PBE+U predicts that RbCoGe3O8 [C2] has a volume of 17.3 Å³/atom.
PET-OMat-S (machine-learned potential) gives W2Ni [I4/mmm] a bulk modulus of 252 GPa.